DFT results

Crystal; Space group; System; Method; Remark; Result
O₆PbSc₂Sr; P4/mmm; at 9 GPa; r²SCAN; -; density of states within about 0.2 eV of the Fermi level 0.962 states/eV per atom
Si2CGe; P3m1; +2% biaxial strain in the (10-10) plane; GFN1-xTB (tight binding); -; "density of states within about 0.2 eV of the Fermi level 0.063 states/eV per atom; energy relative to the unstrained cell 9.800 meV/atom; mean in-plane stress, positive in tension 4.574 GPa"
SeTeZr; -; two-dimensional crystal, +1.6% uniaxial strain in its plane, at right angles to a shortest lattice vector; PBE+SOC; -; density of states within about 0.2 eV of the Fermi level 0.247 states/eV per atom
ScMn5Sn2C2; I4/mmm; +1.5% biaxial strain in the (110) plane, other dimensions held; GGA-PBE; -; "density of states within about 0.2 eV of the Fermi level 0.808 states/eV per atom; spin polarisation near the Fermi level -31.51 %; largest spin moment on one atom 2.874 μB; mean in-plane stress, positive in tension 3.079 GPa"
Heusler MnPd2Ge; Fm-3m; +3% biaxial strain in the (001) plane; WC; -; "density of states within about 0.2 eV of the Fermi level 0.596 states/eV per atom; mean Fermi velocity 4.725 10⁵ m/s; spin polarisation near the Fermi level -18.74 %; largest spin moment on one atom 3.747 μB"
rocksalt NZr; Fm3̄m; +2.4% biaxial strain in the (001) plane, other dimensions held; GGA-PBEsol; -; "density of states within about 0.2 eV of the Fermi level 0.344 states/eV per atom; mean Fermi velocity 9.819 10⁵ m/s; energy relative to the unstrained cell 26.72 meV/atom; mean in-plane stress, positive in tension 14.33 GPa"
L10 CuNi; P4/mmm; -; GGA-PBEsol; doubtful; density of states within about 0.2 eV of the Fermi level 1.141 states/eV per atom
As₂BaNi₂; C2/m; -; GGA-PBEsol; -; density of states within about 0.2 eV of the Fermi level 0.752 states/eV per atom
TiV; P6̄m2; -; WC; -; "density of states within about 0.2 eV of the Fermi level 1.820 states/eV per atom; mean Fermi velocity 2.387 10⁵ m/s"
MoPt2-type VPt2; Immm; -; LDA; -; "density of states within about 0.2 eV of the Fermi level 0.664 states/eV per atom; mean Fermi velocity 4.777 10⁵ m/s"
Nb; Im-3m; at 2 GPa; GGA-PBE; -; "density of states within about 0.2 eV of the Fermi level 1.451 states/eV per atom; mean Fermi velocity 5.830 10⁵ m/s"
AlAsGdMn₂; I4mm; -; r²SCAN; -; "density of states within about 0.2 eV of the Fermi level 0.632 states/eV per atom; spin polarisation near the Fermi level -29.35 %; largest spin moment on one atom 6.755 μB"
Nb₅Ta; P2/m; on the lattice of TaW5; LDA; -; density of states within about 0.2 eV of the Fermi level 1.263 states/eV per atom
Al₂Cu₃Rh₃; R3̄m; -; GGA-PBE; -; density of states within about 0.2 eV of the Fermi level 0.734 states/eV per atom
Pd2Ge; P63/mmc; at 12 GPa; GGA-PBEsol; -; density of states within about 0.2 eV of the Fermi level 0.483 states/eV per atom
ClZr; -; two-dimensional crystal, -0.8% biaxial strain in its plane; r²SCAN; -; "density of states within about 0.2 eV of the Fermi level 0.210 states/eV per atom; energy relative to the unstrained cell 1.881 meV/atom; mean in-plane stress, positive in tension -1.123 N/m"
Ge₃MoSi₃W₂; I4mm; +1% biaxial strain in the (001) plane; r²SCAN; doubtful: the average over energy may be far from the value at the Fermi level itself, and can even change the other way; density of states within about 0.2 eV of the Fermi level 0.115 states/eV per atom
MnV₃; Cmmm; -; GGA-PBEsol; -; "density of states within about 0.2 eV of the Fermi level 0.965 states/eV per atom; mean Fermi velocity 3.697 10⁵ m/s"
Ag₂GaTb; Fm3̄m; -2.4% uniaxial strain along [001], other dimensions held; GGA-PBEsol; -; "density of states within about 0.2 eV of the Fermi level 1.952 states/eV per atom; mean Fermi velocity 1.295 10⁵ m/s; spin polarisation near the Fermi level -82.79 %; largest spin moment on one atom 5.768 μB; energy relative to the unstrained cell 3.684 meV/atom; uniaxial stress, positive in tension -2.583 GPa"
AsW; I4₁md; -; PW91; -; "density of states within about 0.2 eV of the Fermi level 0.627 states/eV per atom; mean Fermi velocity 4.092 10⁵ m/s"
Ge₂NbSi₂Ti₃; Pmmm; -; GGA-PBEsol; -; density of states within about 0.2 eV of the Fermi level 0.612 states/eV per atom
NiRuW₄; R3̄m; -; GGA-PBE; -; density of states within about 0.2 eV of the Fermi level 1.001 states/eV per atom
PdCo3Ge2Si2; Pm; -; GGA-PBEsol; -; density of states within about 0.2 eV of the Fermi level 0.380 states/eV per atom
NbPt₂S₂Te₄; P3m1; -; PBE+D3(BJ); -; density of states within about 0.2 eV of the Fermi level 0.569 states/eV per atom